Compound  Symmetry  Theory  Density of states within about 0.4 eV of the Fermi level [states/eV per atom]
Au6TiY  Pmm2, orthorhombic  DFT-r2SCAN  0.478